| formula | system | functional | remark | result |
|---|---|---|---|---|
| (101)-oriented alpha-cristobalite SiO2 with 4.9 Q3 Si-OH surface sites per nm² | band of the O-H stretch of weakly hydrogen-bonded OH bonded to Si and Y (one mode per cell) at the reacting site after the step Y-O-H* + HfCl4 → Y-O-HfCl3* + HCl (earlier: YCp3 binds at O-H and loses Cp as CpH, then H2O replaces the grafted group's Cp with OH, releasing CpH (twice)), in-plane cell area of 1.6 nm² | DFT-PBEsol | such values missed their lab check in r2SCAN+rVV10; another conformer than in r2SCAN+rVV10; one OH had gained or lost an atom beforehand, which the equation doesn't show; the product may have lower forms | harmonic vibrational wavenumber ν̃ 3338 1/cm |
| bare amorphous InGaZnO4 | band of the antisymmetric C-H stretch of CH3 bonded to two Zn (the higher in wavenumber of 2 such; one mode per cell) at the reacting site after the step AlMe2* → AlMe* + Me* (earlier: AlMe3 monomer dissociates at its bond to Me), 1.2 nm² cell | DFT-PBEsol | such values missed their lab check in r2SCAN+rVV10; one small patch, and a learned potential made the glass; the product may have lower forms | harmonic vibrational wavenumber ν̃ 3042 1/cm |
| bare silicon (001) surface with a 2×1 reconstruction | band of the Sn-H stretch of SnH3 bonded to Ge (one mode per cell) at the reacting site after the step SnH4(g) → SnH3* + H* (at neighbouring atoms of two dimers in one row (bare Ge and bare Ge)), in-plane cell area of 2.4 nm² | r2SCAN+rVV10 | the product may have lower forms | harmonic vibrational wavenumber ν̃ 1920 1/cm; Morse-corrected vibrational frequency 1855 1/cm; harmonic frequency ω of the deuterated analog (D for H) 1364 1/cm |